PBEsol predicts that BiCdCl$_6$K in P312, no. 149 has a B$_0$ of 14 GPa.
PBEsol gives Ru$_4$Ti$_3$Zn in R-3m, no. 166 a B$_0$ of 228 GPa.
PET-OMat-S (machine-learned potential) predicts that CoGaMo in I4mm, no. 107 has a B$_0$ of 185 GPa.
HSE06 gives CoNiAgAl3 in I4/mmm a B$_0$ of 136 GPa.
MACE-MPA-0 (machine-learned potential) predicts that Ir$_2$Mn$_3$Se$_8$ in C2/m, no. 12 (remark: not the ground state) has a B$_0$ of 41 GPa.
MACE-MPA-0 (machine-learned potential) gives Ag$_2$AuIn$_2$Pd$_2$ in C2/m, no. 12 a B$_0$ of 85 GPa.
MACE-MPA-0 (machine-learned potential) predicts that NiSi$_2$YZn in I-4m2, no. 119 has a B$_0$ of 116 GPa.
PET-MAD-S 1.6 (machine-learned potential) predicts that Ba$_3$CaMg in Cmcm, no. 63 has a B$_0$ of 10 GPa.
MACE-MPA-0 (machine-learned potential) predicts that Ge$_5$SiV$_2$W in P1, no. 1 has a B$_0$ of 174 GPa.
PBEsol predicts that MgY3Ir2 in P4/mmm has a B$_0$ of 77 GPa.
PBEsol predicts that AlHfNiPd in P-3m1, no. 164 has a B$_0$ of 168 GPa.
MACE-MPA-0 (machine-learned potential) gives Mg$_2$Pb$_2$S$_5$Sn in R-3m, no. 166 a B$_0$ of 56 GPa.